| Crystal | Space group | Functional | E$_{f}$ [eV per atom] |
|---|---|---|---|
| MoCu$_{12}$ | Im$\bar{3}$ | DFT (PBEsol) | 0.27 |